DFT results

compound  space group  functional  density [g/cm³]  mean distance to the nearest neighbour [Å]  lattice constant a [Å]  lattice constant c [Å]  mean distance from the Ni site to its 6 nearest neighbours [Å]
nickel cyanamide  R-3m, #166  r²SCAN  4.171  1.447  3.133  13.87  2.110